We ran B2GP-PLYP-D3(BJ)//ωB97X-D3(BJ) on the gas-phase DEA reaction SnHF2 + e⁻ → SnF2⁻ + H (remark: not checked against measurements) and found that its minimum energy thermochemically required for the reaction at 0 K is -0.36 eV.
We ran B2GP-PLYP-D3(BJ)//ωB97X-D3(BJ) on the gas-phase dissociative electron attachment e⁻ + SnH3Br → SnH2Br⁻ + H (remark: not checked against measurements) and found that its minimum energy thermochemically required for the reaction at 0 K is 0.45 eV.
We ran B2GP-PLYP-D3(BJ)//ωB97X-D3(BJ) on the gas-phase dissociative electron attachment e⁻ + Mo(NtBu)2(NH2)2 → Mo(NtBu)(NH2)2⁻ + NtBu (remark: not checked against measurements) and found that its minimum energy thermochemically required for the reaction at 0 K is 4.67 eV.
We ran B2GP-PLYP-D3(BJ)//ωB97X-D3(BJ) on the gas-phase dissociative electron attachment e⁻ + tBuBr → CH3CBr(CH2)CH3⁻ (as loosely held pieces) + H (parent molecule: tert-butyl bromide) (remark: not checked against measurements) and found that its minimum energy thermochemically required for the reaction at 0 K is 0.87 eV.
We ran B2GP-PLYP-D3(BJ)//ωB97X-D3(BJ) on the gas-phase dissociative ionization e⁻ + Ti(OiPr)3 → Ti(OiPr)2⁺ + OiPr + 2 e⁻ (remark: not checked against measurements) and found that its minimum energy thermochemically required for the reaction at 0 K is 10.89 eV.
When the gas-phase ion-pair formation e⁻ + ScH2(OH) → ScH(OH)⁺ + H⁻ + e⁻ is calculated with B2GP-PLYP-D3(BJ)//ωB97X-D3(BJ) (remark: not checked against measurements), the minimum energy thermochemically required for the reaction at 0 K is 8.83 eV.
We ran r2SCAN-D4//ωB97X-D3(BJ) on the gas-phase electron–TiCl4(PH3) collision process yielding the TiCl3(PH3)⁺ fragment ion, a neutral Cl atom and 2 free electrons (remark: not checked against measurements) and found that its minimum energy thermochemically required for the reaction at 0 K is 10.81 eV.
When the gas-phase dissociative electron attachment e⁻ + AgCl(CNMe) → Ag(CNMe)⁻ (as loosely held pieces) + Cl (CNMe: methyl isocyanide) is calculated with r2SCAN-D4//ωB97X-D3(BJ) (remark: not checked against measurements), the minimum energy thermochemically required for the reaction at 0 K is 3.37 eV.
When the gas-phase ion-pair formation e⁻ + Ir(acac)(CO)2 → Ir(CO)2⁺ + acac⁻ + e⁻ (acac: acetylacetonato) is calculated with PBE0-D3(BJ)//ωB97X-D3(BJ) (remark: not checked against measurements; a ground state's spin is unsure), the minimum energy thermochemically required for the reaction at 0 K is 10.29 eV.
When the gas-phase dissociative electron attachment e⁻ + AlH3(NCMe) → AlH3⁻ + MeCN (NCMe: acetonitrile) is calculated with ωB97M-V//ωB97X-D3(BJ) (remark: not checked against measurements), the minimum energy thermochemically required for the reaction at 0 K is 0.60 eV.
When dissociative ionization of gaseous SiH2BrI into SiH2I + Br⁺ + 2 e⁻ by electron impact is calculated with r2SCAN-D4//ωB97X-D3(BJ) (remark: not checked against measurements), the minimum energy thermochemically required for the reaction at 0 K is 15.59 eV.
When the gas-phase dissociative ionization e⁻ + MoOF2 → MoOF⁺ + F + 2 e⁻ is calculated with r2SCAN-D4//ωB97X-D3(BJ) (remark: not checked against measurements), the minimum energy thermochemically required for the reaction at 0 K is 14.22 eV.
When the gas-phase dissociative electron attachment e⁻ + MoF6 → MoF5⁻ + F is calculated with CCSD(T)//ωB97X-D3(BJ) (remark: not checked against measurements; a large triples correction), the minimum energy thermochemically required for the reaction at 0 K is 0.34 eV.
We ran B2GP-PLYP-D3(BJ)//ωB97X-D3(BJ) on the gas-phase ion-pair formation e⁻ + GeHMe3 → GeMe3⁺ + H⁻ + e⁻ (remark: not checked against measurements) and found that its minimum energy thermochemically required for the reaction at 0 K is 9.31 eV.
When the reaction SeCl(SH)(g) + e⁻ → SeCl⁺(g) + SH⁻(g) + e⁻ is calculated with B2GP-PLYP-D3(BJ)//ωB97X-D3(BJ) (remark: not checked against measurements), the minimum energy thermochemically required for the reaction at 0 K is 9.42 eV.
We ran CCSD(T)//ωB97X-D3(BJ) on the gas-phase dissociative electron attachment e⁻ + AgCl(CO) → Ag(CO)⁻ (as loosely held pieces) + Cl (remark: not checked against measurements) and found that its minimum energy thermochemically required for the reaction at 0 K is 2.90 eV.
When the reaction GeF4(thf)(g) + e⁻ → GeF3(thf)⁻(g, loosely bound fragments) + F(g) (thf: tetrahydrofuran) is calculated with PBE0-D3(BJ)//ωB97X-D3(BJ) (remark: not checked against measurements), the minimum energy thermochemically required for the reaction at 0 K is 1.58 eV.
When the gas-phase dissociative electron attachment e⁻ + SiH3Me → SiH2Me + H⁻ is calculated with r2SCAN-D4//ωB97X-D3(BJ) (remark: not checked against measurements), the minimum energy thermochemically required for the reaction at 0 K is 3.06 eV.
When the electron-induced dipolar dissociation of gaseous InOBr into O⁻ and InBr⁺ is calculated with PBE0-D3(BJ)//ωB97X-D3(BJ) (remark: not checked against measurements), the minimum energy thermochemically required for the reaction at 0 K is 9.89 eV.
We ran ωB97M-V//ωB97X-D3(BJ) on the gas-phase dissociative electron attachment e⁻ + GaCl2(NEt2) → GaCl2 + NEt2⁻ (remark: not checked against measurements) and found that its minimum energy thermochemically required for the reaction at 0 K is 2.45 eV.
When the gas-phase electron-impact dissociative ionization YI + e⁻ → Y⁺ + I + 2e⁻ is calculated with CCSD(T)//ωB97X-D3(BJ) (remark: not checked against measurements; includes a large, rough spin-orbit shift; a ground state's spin is unsure), the minimum energy thermochemically required for the reaction at 0 K is 9.78 eV.
When the gas-phase ion-pair formation e⁻ + GaH(OiPr) → GaH⁻ + OiPr⁺ (rearranged) + e⁻ is calculated with B2GP-PLYP-D3(BJ)//ωB97X-D3(BJ) (remark: not checked against measurements), the minimum energy thermochemically required for the reaction at 0 K is 8.03 eV.
When the gas-phase dissociative electron attachment e⁻ + SiF3(OCH2CF3) → SiF3 + OCH2CF3⁻ is calculated with B2GP-PLYP-D3(BJ)//ωB97X-D3(BJ) (remark: not checked against measurements), the minimum energy thermochemically required for the reaction at 0 K is 2.88 eV.
When the gas-phase dissociative electron attachment e⁻ + NiCp2 → NiCp + Cp⁻ is calculated with r2SCAN-D4//ωB97X-D3(BJ) (remark: not checked against measurements), the minimum energy thermochemically required for the reaction at 0 K is 2.12 eV.